DFT results

When the (10-10) surface of Ba3InCl3F6 in P63/m (ending in Cl over Ba and 2 F, from the bulk band edges) is calculated with r²SCAN, the CBM depth below vacuum is 2.03 eV.
When a (201) slab of YOF in Pnma, orthorhombic (outermost layer OF, subsurface O, from the bulk band edges) is calculated with r²SCAN, the CBM depth below vacuum is 0.87 eV.
When a (111) slab of UP2S7 in Fddd, orthorhombic (outermost layer 2 S, subsurface S) is calculated with r²SCAN+rVV10, the site-projected magnetic moment of the outermost U atoms is 1.04 μ_B.
When Sr on Ag's site in Ag4CdSi2S7 in Cc (site 4a at 0 0.1 0) is calculated with HSE, the ε(1+/1-) − E_v is 2.20 eV and the E_c − ε(1+/1-) is 0.18 eV.
When interstitial oxygen (O_i) in TbPO4 in I41/amd, tetragonal is calculated with r²SCAN with HSE06 band edges, the no. of unpaired e⁻ (charge +1) is 1, the no. of unpaired e⁻ (charge 0) is 0.00, the no. of unpaired e⁻ (charge -1) is 1 and the no. of unpaired e⁻ (charge -2) is 0.00.
When a (10-1) slab of Bi2InCrO6 in P21/c, monoclinic (outermost layer O, subsurface O, from the bulk band edges) is calculated with HSE, the IP is 5.53 eV.
We ran PBE0 on a defect pair of hafnium incorporated on the silicon sublattice and boron incorporated on the silicon sublattice (Hf_Si–B_Si) in β-Si3N4 (remark: some electrons of B_Si–Hf_Si(-2) may be the host's own; some electrons of B_Si–Hf_Si(-3) may be the host's own) and found that its ε(2-/3-) − E_v is 5.84 eV.
When Eu on Bi's site in epsilon-Bi2O3 in Pccn is calculated with r²SCAN with HSE06 band edges, the zero-phonon line for hole capture in charge state -1 is 2.29 eV, the relaxation energy for hole capture in charge state -1 is 0.54 eV, the avg. phonon energy (h⁺ capture at q = -1) is 43 meV, the S (Huang–Rhys, lower bound) for h⁺ capture at q = -1 is 12.5, the classical hole capture barrier (q = -1) is 1.42 eV and the luminescence peak if a centre of charge -1 captures a hole radiatively is 1.75 eV.